DFT results

Q: What does HSE06-D3(BJ)//r²SCAN+rVV10 give for the reaction Si-H* + Hf(NEtMe)4 → Si-Hf(NEtMe)3* + HNEtMe (Hf(NEtMe)4 = tetrakis(ethylmethylamido)hafnium) on Si0.5Ge0.5(100)-(2×1):H (1 H per dimer atom) (1.22 nm² supercell) (remark: r2SCAN+rVV10 missed its lab check on barriers; one random arrangement of the alloy)?
A: The transition-state energy relative to the separated reactants is -0.44 eV.